Calculated properties

PtS2 on WSi2N4 | r2SCAN+rVV10 with HSE06 band edges | electron barrier from the lower sheet into the upper -1.31 eV
Bi₂In₄S₉(100) (P2₁/m)/Si(110) (Fd-3m) heterojunction | r2SCAN+rVV10 with HSE06 band edges | valence offset (film less substrate) -2.08 eV | conduction offset (film less substrate) -0.893 eV
Fm-3m Al(100) on Pnma BeAl2O4(100) | r2SCAN+rVV10 | shortest distance across 1.95 Å | interface dipole 2.24 eV
Hf(0001) (P6₃/mmc) on ZrGe(110) (Pnma) | r2SCAN+rVV10 | work of separation 3.06 J/m² | shortest distance across 2.70 Å | contact potential 0.921 eV
SrBr₂(001) (P4/n) on SiO₂(001) (P4₁2₁2) | r2SCAN+rVV10 | shortest distance across 2.23 Å
monolayer BN stacked on monolayer MoO₃ | r2SCAN+rVV10 (remark: unreliable, as it has next to no gap) | binding energy 12.4 meV/Å² | spacing 2.91 Å | interface dipole -1.12 eV
I-42m V3S(100) on I41/amd HfSiO4(110) | r2SCAN+rVV10 (remark: this method failed a lab check: work of separation) | work of separation 1.54 J/m²
β-Al₁.₅In₀.₂₅Ga₀.₂₅O₃/β-AlGaO₃ heterostructure grown on β-AlGaO₃(010) | a dielectric-dependent hybrid + spin-orbit coupling | electron barrier from the first layer into the second 0.173 eV | calculated first layer's gap 6.40 eV | calculated second layer's gap 6.41 eV
CoSi₂(110) (Fm-3m) on Ca₂GeO₄(010) (Pnma) | r2SCAN+rVV10 | shortest distance across 1.79 Å | interface dipole 2.44 eV
interface between Zr₅Ge₃ and SiGe(100) | r2SCAN | interface energy 0.747 J/m²
IrRu/a-Al₂O₃ | r2SCAN with HSE06 band edges (remark: a learned potential made the glass; doubtful) | hole barrier 3.83 eV
interface between TaSi₂ and GaSb(100) | r2SCAN with HSE06 band edges (remark: this method failed a lab check: a barrier's change between two contacts on one III–V crystal; this method failed a lab check: a barrier's change between two nitrides or other such compounds on Si or Ge) | electron barrier 0.452 eV | hole barrier 0.0857 eV